Computed values

Within LAK on r2SCAN geometries, 4H-SiC (P63mc) with Te on 0.781% of the C sites (3.8×10²⁰ cm⁻³) (periodic array of neutral dopants, site beside 4 Si (hexagonal), at the undoped r2SCAN lattice, site symmetry m, no spin-orbit coupling) (remark: not checked against measurements; another form is close in energy, and other methods may prefer it) is found to have a theoretical mean energy of the second-lowest impurity band in the gap above the valence band edge of 2.26 eV, a theoretical onset of the second-lowest impurity band in the band gap above the VBM of 2.03 eV, a theoretical top of the second-lowest impurity band in the gap above the valence band edge of 2.38 eV, a fraction of states filled in the second-lowest impurity band in the band gap of 100 %, a Te-projected weight of the second-lowest impurity band within the bandgap of 6 % and a share on Te's neighbours of the second-lowest impurity band in the gap of 25 %.

Within TASK on r2SCAN geometries, rutile-phase GeO₂ (space group P42/mnm) with 4.17% of the Ge atoms replaced by Ce (1.5×10²¹ cm⁻³) (neutral dopant array, unrelaxed cell (undoped r2SCAN lattice), site symmetry mmm, SOC off) (remark: not checked against measurements; another form is close in energy, and other methods may prefer it) is found to have a theoretical mean energy of the second-lowest impurity band in the gap above the valence band edge of 3.54 eV, a theoretical onset of the second-lowest impurity band in the band gap above the VBM of 3.52 eV, a theoretical top of the second-lowest impurity band in the gap above the valence band edge of 3.55 eV, a fraction of states filled in the second-lowest impurity band in the band gap of 0.0 %, a Ce-projected weight of the second-lowest impurity band within the bandgap of 92 % and a share on Ce's neighbours of the second-lowest impurity band in the gap of 5 %.

2H-WS2 (P63/mmc) with Os on 4.17% of the W sites (7.7×10²⁰ cm⁻³) (bulk layered crystal, periodic array of neutral dopants, at the undoped r2SCAN+rVV10 lattice, site symmetry mm2, no spin-orbit coupling) was studied in TASK on r2SCAN+rVV10 geometries (remark: not checked against measurements), where its theoretical mean energy of the second-lowest impurity band in the gap above the valence band edge equals 1.40 eV, its theoretical onset of the second-lowest impurity band in the band gap above the VBM equals 1.16 eV, its theoretical top of the second-lowest impurity band in the gap above the valence band edge equals 1.50 eV, its fraction of states filled in the second-lowest impurity band in the band gap equals 0.0 %, its Os-projected weight of the second-lowest impurity band within the bandgap equals 27 % and its share on Os's neighbours of the second-lowest impurity band in the gap equals 13 %.